First-principles data

1. elemental ruthenium [P6_3/mmc], ordered alloy with P on 1 of 16 Ru sites, neutral Ru15P cell of symmetry Pm, in tension along [0001], other stresses relaxed: r²SCAN (remark: run without spin, though a magnetic state lies lower at the highest stress; the cell distorts with no load, and only one orientation of that was followed) strain energy at 1% tensile strain 1.8 meV/atom, strain energy at 2.5% tensile strain 10.8 meV/atom, strain energy at 5% tensile strain 41.6 meV/atom, strain energy at 7.5% tensile strain 89.0 meV/atom, strain energy at 8.8% tensile strain 117.5 meV/atom, strain energy at 10% tensile strain 148.2 meV/atom